DFT results

r2SCAN+U predicts that MnRh2O4 in Fd-3m (species: O2) has a −ΔE_rxn for O2 uptake of 2.78 eV per molecule and a first-step O2 uptake by mass of 7.4 %. r2SCAN meta-GGA predicts that orthorhombic Sc3Ge4 in Cmcm, no. 63 (species: O2) has a −ΔE_rxn for O2 uptake of 10.47 eV per molecule and a first-step O2 uptake by mass of 16.9 %. r2SCAN+rVV10 gives antiperovskite Sc3AlC in Pm-3m, no. 221 (species: O2) a −ΔE_rxn for O2 uptake of 12.68 eV per molecule and a first-step O2 uptake by mass of 13.8 %. r2SCAN meta-GGA gives Th5AsS4 in Immm (species: O2) a −ΔE_rxn for O2 uptake of 11.98 eV per molecule and a first-step O2 uptake by mass of 4.7 %. r2SCAN meta-GGA predicts that orthorhombic Ti3SiN in Cmcm, no. 63 (species: O2) has a −ΔE_rxn for O2 uptake of 9.88 eV per molecule and a first-step O2 uptake by mass of 4.0 %. r2SCAN+rVV10 gives orthorhombic Ba8Pt5 in Amm2, no. 38 (species: O2) a −ΔE_rxn for O2 uptake of 10.72 eV per molecule and a first-step O2 uptake by mass of 0.5 %. r2SCAN meta-GGA predicts that CaLa12Ni6 in Im-3 (species: O2) has a −ΔE_rxn for O2 uptake of 12.87 eV per molecule and a first-step O2 uptake by mass of 0.8 %. r2SCAN meta-GGA gives tetragonal TaPt in P4/mmm, no. 123 (species: O2) a −ΔE_rxn for O2 uptake of 8.40 eV per molecule and a first-step O2 uptake by mass of 5.3 %. r2SCAN meta-GGA predicts that trigonal TiTaN in P3m1, no. 156 (species: O2) has a −ΔE_rxn for O2 uptake of 9.56 eV per molecule and a first-step O2 uptake by mass of 2.6 %. r2SCAN meta-GGA gives hexagonal Sc5Si3 in P63/mcm, no. 193 (species: O2) a −ΔE_rxn for O2 uptake of 12.02 eV per molecule and a first-step O2 uptake by mass of 15.5 %. r2SCAN meta-GGA gives tetragonal HoTiGe in P4/nmm, no. 129 (species: O2) a −ΔE_rxn for O2 uptake of 12.23 eV per molecule and a first-step O2 uptake by mass of 3.9 %. r2SCAN meta-GGA gives cubic MgHfIr2 in Fm-3m, no. 225 (species: O2) a −ΔE_rxn for O2 uptake of 10.16 eV per molecule and a first-step O2 uptake by mass of 2.7 %.